Calculated properties

Within PBEsol, AgC₂O₂ (P2₁/c) is found to have a lattice parameter a of 3.296 Å, a b-axis lattice constant of 8.200 Å, a length of lattice vector c of 9.773 Å and a conventional unit cell angle β of 92.33 degrees. Within r2SCAN, a Na-for-In substitution (Na_In) in wurtzite InAs (on 1 of 18 sublattice sites) is found to have a lattice parameter a of 4.311 Å, a length of lattice vector c of 7.121 Å, a mean dopant–neighbour distance over the 4 closest atoms of 2.760 Å and a per-atom volume change ΔV/V0 of 0.635 %. the Ba-Sc-Au compound BaScAu (P4/nmm) was studied in r2SCAN, where its lattice parameter a equals 4.877 Å and its length of lattice vector c equals 7.609 Å. tantalum tungsten titanium carbide (Ta₂WTiC₄) (I4̄m2) was studied in r2SCAN, where its lattice parameter a equals 4.407 Å, its length of lattice vector c equals 8.784 Å, its mass density equals 12.49 g/cm³, its average distance from each atom to its closest neighbor equals 2.186 Å and its min. internuclear distance equals 2.171 Å. Within r2SCAN+D3(BJ), ordered Hf₀.₅Zr₀.₅Se₀.₅Te₁.₅ (Cm) is found to have a lattice parameter a of 14.97 Å, a b-axis lattice constant of 3.930 Å, a length of lattice vector c of 6.795 Å, a mass density of 6.817 g/cm³, an average distance from each atom to its closest neighbor of 2.774 Å and a conventional unit cell angle β of 116.9 degrees. yttrium niobium carbide (Y₂Nb₂C₃) (P1̄) was studied in r2SCAN, where its lattice parameter a equals 3.406 Å, its b-axis lattice constant equals 5.796 Å and its length of lattice vector c equals 6.105 Å. A Cl-for-S substitution (Cl_S) (site 1 of 4) in AgHgPS₄ (Pc) (on 1 of 16 sublattice sites) was studied in r2SCAN, where its lattice parameter a equals 6.426 Å, its b-axis lattice constant equals 6.516 Å, its length of lattice vector c equals 10.06 Å, its mean dopant–nearest-neighbour distance equals 2.101 Å and its per-atom volume change ΔV/V0 equals 3.520 %. the Ti-Mo-Ir-Ag compound TiMo₅IrAg (Pmm2) was studied in r2SCAN, where its lattice parameter a equals 5.001 Å, its b-axis lattice constant equals 5.018 Å and its length of lattice vector c equals 4.979 Å. Within r2SCAN, Ga₂AlAsSb₂ (P2) is found to have a lattice parameter a of 5.995 Å, a b-axis lattice constant of 6.003 Å and a length of lattice vector c of 9.433 Å. A Sb-for-Ge substitution (Sb_Ge) in CdGePAs (C2) (on 1 of 10 sublattice sites) was studied in r2SCAN, where its lattice parameter a equals 8.347 Å, its b-axis lattice constant equals 11.21 Å, its length of lattice vector c equals 5.850 Å, its mean dopant–neighbour distance over the 4 closest atoms equals 2.588 Å and its per-atom volume change ΔV/V0 equals 2.233 %. Within r2SCAN, an Ag-for-Pd substitution (Ag_Pd) (next to 4 Pd and 8 Pt) in Ir-Pt-Pd compound IrPt₄Pd₃ (C2/m) (on 1 of 12 sublattice sites) is found to have a lattice parameter a of 5.524 Å, a b-axis lattice constant of 5.521 Å, a length of lattice vector c of 8.354 Å, a mean dopant–neighbour distance over the 12 closest atoms of 2.798 Å and a per-atom volume change ΔV/V0 of 0.403 %. An As-for-Bi substitution (As_Bi) (next to 8 Bi and 4 Ca) in Ca-La-Bi compound CaLaBi₆ (P4/mmm) (on 1 of 24 sublattice sites) was studied in r2SCAN, where its lattice parameter a equals 4.855 Å, its length of lattice vector c equals 10.48 Å, its mean dopant–neighbour distance over the 12 closest atoms equals 3.391 Å and its per-atom volume change ΔV/V0 equals -0.759 %. Within r2SCAN, the Ca-Rh-Ga compound CaRh₃Ga₂ (P6/mmm) is found to have a lattice parameter a of 5.594 Å and a length of lattice vector c of 3.783 Å. Te substituting for Se in Sc2CuSe (P21/m) (1 in 8) was studied in r2SCAN, where its lattice parameter a equals 3.740 Å, its b-axis lattice constant equals 3.886 Å, its length of lattice vector c equals 10.86 Å, its mean dopant–neighbour distance over the 6 closest atoms equals 2.863 Å and its per-atom volume change ΔV/V0 equals 1.717 %. Within r2SCAN, In3GaP3As (P3m1) is found to have a lattice parameter a of 4.120 Å and a length of lattice vector c of 13.61 Å. Cd substituting for Pd in V2CoPd (P4/mmm) (1 in 8) was studied in r2SCAN, where its lattice parameter a equals 2.609 Å, its length of lattice vector c equals 7.511 Å, its mean dopant–neighbour distance over the 12 closest atoms equals 2.758 Å and its per-atom volume change ΔV/V0 equals 1.147 %. Within r2SCAN, an Ag-for-Pd substitution (Ag_Pd) (7-fold site) in Sr-Pt-Pd compound Sr₃PtPd₈ (C2/m) (on 1 of 24 sublattice sites) is found to have a lattice parameter a of 9.473 Å, a b-axis lattice constant of 5.484 Å, a length of lattice vector c of 9.509 Å, a mean dopant–neighbour distance over the 7 closest atoms of 2.761 Å and a per-atom volume change ΔV/V0 of 0.563 %. A Nb-for-Ti substitution (Nb_Ti) (site 1 of 2) in D024 TiPd₃ (P6₃/mmc) (on 1 of 12 sublattice sites) was studied in r2SCAN, where its lattice parameter a equals 5.508 Å, its length of lattice vector c equals 9.014 Å, its mean dopant–neighbour distance over the 12 closest atoms equals 2.760 Å and its per-atom volume change ΔV/V0 equals 0.333 %. Within PBEsol, S substituting for Cl (site 2 of 2) in RbYIn2Cl6 (R3) (1 in 24) is found to have a lattice parameter a of 7.590 Å, a length of lattice vector c of 19.76 Å and a per-atom volume change ΔV/V0 of -1.521 %. Hf₄AuGeN₂ (P6̄m2) was studied in r2SCAN, where its lattice parameter a equals 3.240 Å and its length of lattice vector c equals 13.64 Å. A Ga-for-Sn substitution (Ga_Sn) in Hf₃Sn₂S₂Se₈ (P3̄m1) (on 1 of 6 sublattice sites) was studied in r2SCAN+D3(BJ), where its lattice parameter a equals 3.724 Å, its length of lattice vector c equals 30.81 Å, its mean dopant–neighbour distance over the 6 closest atoms equals 2.567 Å and its per-atom volume change ΔV/V0 equals -1.167 %. Within HSE06, Ir substituting for Si in Si2CN4 (Aea2) (25% Ir) is found to have a lattice parameter a of 5.631 Å, a b-axis lattice constant of 14.14 Å, a length of lattice vector c of 4.902 Å, a mean dopant–neighbour distance over the 4 closest atoms of 1.950 Å and a per-atom volume change ΔV/V0 of 3.557 %. Co₃AsO₈ (R3̄m) was studied in r2SCAN, where its lattice parameter a equals 5.587 Å and its length of lattice vector c equals 13.68 Å. A Cl-for-S substitution (Cl_S) in titanium copper sulfide (TiCu₃S₄) (P4̄3m) (on 1 of 16 sublattice sites) was studied in r2SCAN, where its lattice parameter a equals 5.471 Å, its mean dopant–neighbour distance over the 4 closest atoms equals 2.623 Å and its per-atom volume change ΔV/V0 equals 1.375 %. Within r2SCAN, Zr substituting for Th (8-fold site) in Th5Pb3 (P63/mcm) (1 in 20) is found to have a lattice parameter a of 9.504 Å, a length of lattice vector c of 6.489 Å, a mean dopant–neighbour distance over the 8 closest atoms of 3.252 Å and a per-atom volume change ΔV/V0 of -1.450 %. Within r2SCAN, LaTiP₂O₈ (C2) is found to have a lattice parameter a of 8.014 Å, a b-axis lattice constant of 5.269 Å and a length of lattice vector c of 7.332 Å. the Sr-Ni-Zn compound SrNi₂Zn₃ (P6/mmm) was studied in r2SCAN, where its lattice parameter a equals 5.416 Å and its length of lattice vector c equals 3.867 Å. A Zn-for-In substitution (Zn_In) in Pd-Au-In compound PdAu₅In₂ (Pbam) (25% Zn substitution) was studied in r2SCAN, where its lattice parameter a equals 6.027 Å, its b-axis lattice constant equals 11.59 Å, its length of lattice vector c equals 4.019 Å, its mean dopant–neighbour distance over the 12 closest atoms equals 2.874 Å and its per-atom volume change ΔV/V0 equals -2.258 %. Within HSE06, HfTi₂SiO₈ (Cmm2) is found to have a lattice parameter a of 6.391 Å, a b-axis lattice constant of 6.458 Å and a length of lattice vector c of 5.923 Å. Within PBEsol, P substituting for Ge (site 4 of 5) in SnGe9 (Cm) (1 in 27) is found to have a lattice parameter a of 7.058 Å, a b-axis lattice constant of 20.37 Å, a length of lattice vector c of 4.093 Å, a mean dopant–neighbour distance over the 4 closest atoms of 2.433 Å and a per-atom volume change ΔV/V0 of 0.161 %. An As-for-Ge substitution (As_Ge) (5-fold site) in thorium iridium germanide (ThIr₂Ge₂) (Cmme) (on 1 of 12 sublattice sites) was studied in r2SCAN, where its lattice parameter a equals 6.006 Å, its b-axis lattice constant equals 6.012 Å, its length of lattice vector c equals 10.15 Å, its mean dopant–neighbour distance over the 5 closest atoms equals 2.495 Å and its per-atom volume change ΔV/V0 equals -0.135 %. the Y-Pt-Al compound Y₂PtAl (P4/mmm) was studied in r2SCAN, where its lattice parameter a equals 3.578 Å and its length of lattice vector c equals 6.963 Å.